Calculated properties

RuRhCo (I4mm), (110)-oriented surface, slab thickness = 9.3 Å
functional: r²SCAN
total magnetic moment per atom: 0.9 μB per atom

MnGa (R-3m), Pb dopant on a Ga site (PbGa) (site 2 of 3), 1 in every 13 substituted
functional: GGA-PBEsol
substitutional energy: 1.7 eV